DFT results

## trigonal Ba6As4BiSb (space group P31m)
HSE06 results
ΔEf: -1.18 eV/atom

## rhombohedral Zn2HfGeO6 (space group R3)
SevenNet-0 (machine-learned potential) results
ΔEf: -2.08 eV/atom

## Sr2FeAuO6 (space group R-3)
HSE06 results
remark: not the ground state; doubtful: it includes the strain energy of another functional's geometry
ΔEf: -1.56 eV/atom

## tetragonal SrNi2Sb2 (space group P4/nmm)
PET-OMat-S (machine-learned potential) results
ΔEf: -0.53 eV/atom

## trigonal silver hydrogen phosphate (Ag2HPO4) (space group P3112)
HSE06 results
remark: doubtful: it includes the strain energy of another functional's geometry
ΔEf: -1.31 eV/atom

## orthorhombic NbRu4CuAl4 (space group Amm2)
BEEF-vdW results
remark: doubtful: it includes the strain energy of another functional's geometry
ΔEf: -0.58 eV/atom

## monoclinic magnesium molybdate (MgMoO4) (space group C2/c)
r2SCAN+D3(BJ) results
ΔEf: -2.46 eV/atom
measured: MgMoO4 (C2/m): formation enthalpy -329.9 kcal/mol (298 K)

## nine-layer rhombohedral barium ruthenate
LDA results
remark: doubtful: it includes the strain energy of another functional's geometry
ΔEf: -2.38 eV/atom

## Nb2Ti3C5 (space group C2/m)
GGA-PBEsol results
ΔEf: -0.84 eV/atom

## cubic Cr4SnS8 (space group F-43m)
TM results
remark: doubtful: it includes the strain energy of another functional's geometry
ΔEf: -0.51 eV/atom

## monoclinic LaTl5Te4 (space group C2/m)
GGA-PBEsol results
ΔEf: -0.52 eV/atom

## tetragonal MnNiN2 (space group I-42d)
MACE-MPA-0 (machine-learned potential) results
ΔEf: -0.09 eV/atom

## rhombohedral NaIn2BiI6 (space group R3)
GGA-PBEsol results
ΔEf: -0.75 eV/atom

## monoclinic Y5HfN6 (space group C2/m)
r²SCAN results
ΔEf: -1.99 eV/atom

## Sn2TiSe6 (space group P-31m)
rev-vdW-DF2 results
ΔEf: -0.54 eV/atom

## monoclinic gallium tantalate (GaTaO4) (space group C2/m)
GGA-PBEsol results
ΔEf: -2.48 eV/atom